We ran r2SCAN on Ti₂Co₂Au (P4/mbm) and found that its real dielectric function ε1(633 nm) is 6.4 and its absorptive part ε2 of the complex permittivity for 633 nm light is 25. When LaNiCu₂ (Cmcm) is calculated with r2SCAN, the real dielectric function ε1(633 nm) is 0.42 and the absorptive part ε2 of the complex permittivity for 633 nm light is 17. We ran r2SCAN on Y₂CoIr₃Si₄ (P-4m2) and found that its real dielectric function ε1(633 nm) is -3.6 and its absorptive part ε2 of the complex permittivity for 633 nm light is 17. When RhPtSi (F-43m) is calculated with r2SCAN, the real dielectric function ε1(633 nm) is -3.9 and the absorptive part ε2 of the complex permittivity for 633 nm light is 20. We ran r2SCAN on Cu₂PdGe (Fmmm) and found that its real dielectric function ε1(633 nm) is -9.4 and its absorptive part ε2 of the complex permittivity for 633 nm light is 14. We ran r2SCAN on MgAg₆Ga₂ (C2/m) and found that its real dielectric function ε1(633 nm) is -15 and its absorptive part ε2 of the complex permittivity for 633 nm light is 13. We ran r2SCAN on YTi₂Ga₂ (I4/mmm) and found that its real dielectric function ε1(633 nm) is 0.96 and its absorptive part ε2 of the complex permittivity for 633 nm light is 13. When La8Zn2Al (C2/m) is calculated with r2SCAN, the real dielectric function ε1(633 nm) is -12 and the absorptive part ε2 of the complex permittivity for 633 nm light is 26. We ran r2SCAN on CoPtSn₄ (P4/mmm) and found that its real dielectric function ε1(633 nm) is 5.4 and its absorptive part ε2 of the complex permittivity for 633 nm light is 27. When RuPtGaAl (F-43m) is calculated with r2SCAN, the real dielectric function ε1(633 nm) is 3.0 and the absorptive part ε2 of the complex permittivity for 633 nm light is 16. We ran r2SCAN on CrCoRuGa (F-43m) and found that its real dielectric function ε1(633 nm) is 12 and its absorptive part ε2 of the complex permittivity for 633 nm light is 31. We ran r2SCAN on HfTa₄Ir₅ (P4/mmm) and found that its real dielectric function ε1(633 nm) is 13 and its absorptive part ε2 of the complex permittivity for 633 nm light is 14. We ran r2SCAN on Hf₃RhIr₂ (P4/mmm) and found that its real dielectric function ε1(633 nm) is -6.0 and its absorptive part ε2 of the complex permittivity for 633 nm light is 13. When Y₂PtAg (P2₁/m) is calculated with r2SCAN, the real dielectric function ε1(633 nm) is -5.0 and the absorptive part ε2 of the complex permittivity for 633 nm light is 9.5. We ran r2SCAN on Ti₄O (Pmmm) and found that its real dielectric function ε1(633 nm) is 2.6 and its absorptive part ε2 of the complex permittivity for 633 nm light is 28. We ran r2SCAN on Sc₄RhAl₃ (P4/mmm) and found that its real dielectric function ε1(633 nm) is -1.6 and its absorptive part ε2 of the complex permittivity for 633 nm light is 28. We ran r2SCAN+rVV10 on La₆BiP₂S₃ (C2/m) and found that its real dielectric function ε1(633 nm) is 6.0 and its absorptive part ε2 of the complex permittivity for 633 nm light is 2.9. We ran r2SCAN on Fe₂TiSi (P4/mmm) and found that its real dielectric function ε1(633 nm) is 23 and its absorptive part ε2 of the complex permittivity for 633 nm light is 24. When TiNiBi (Pmma) is calculated with r2SCAN+rVV10, the real dielectric function ε1(633 nm) is 1.9 and the absorptive part ε2 of the complex permittivity for 633 nm light is 20. When TiPtSi (P2₁/m) is calculated with r2SCAN, the real dielectric function ε1(633 nm) is 6.1 and the absorptive part ε2 of the complex permittivity for 633 nm light is 27. We ran r2SCAN on Zr₅SnP₂ (I4/mcm) and found that its real dielectric function ε1(633 nm) is 0.01 and its absorptive part ε2 of the complex permittivity for 633 nm light is 16. We ran r2SCAN on VGa₂Al (I-4m2) and found that its real dielectric function ε1(633 nm) is 20 and its absorptive part ε2 of the complex permittivity for 633 nm light is 22. When Y2TiIr3 (P63/mmc) is calculated with r2SCAN, the real dielectric function ε1(633 nm) is 1.3 and the absorptive part ε2 of the complex permittivity for 633 nm light is 26. When Ca₃PdPt₆B₂ (R-3m) is calculated with r2SCAN, the real dielectric function ε1(633 nm) is -8.7 and the absorptive part ε2 of the complex permittivity for 633 nm light is 17.